Calculated properties

crystal & symmetry & case & functional & remark & result \\
\hline
cubic C & Fd-3m, no. 227 & substitutional Ga (GaC), charge 0, spin 1/2, about C3v symmetry, nucleus: C with 4 C at 1.52 to 1.56 Å, 4.17 Å from the atom with the most spin, mean of 3 alike & HSE & - & carbon-13 contact hyperfine coupling 2.53 MHz; b(¹³C) (where A∥ = a + 2b) 2.50 MHz; Voronoi atomic spin population ρ 0.016 electrons; l = 0 projected spin population in the atom's PAW sphere 0.001 electrons; Np↑ − Np↓ in the atom's PAW sphere 0.011 electrons \\
3C-SiC & - & C–C defect pair (CSi–CSi), 3C polytype, charge +1, spin 1/2, about Cs symmetry, nucleus: C with 1 C at 1.57 Å and 2 Si at 1.90 Å, with the most spin & r²SCAN on HSE06 geometries & in a test radical the isotropic part was over 25% off the all-electron value & carbon-13 contact hyperfine coupling 157 MHz; b(¹³C) (where A∥ = a + 2b) 63.4 MHz \\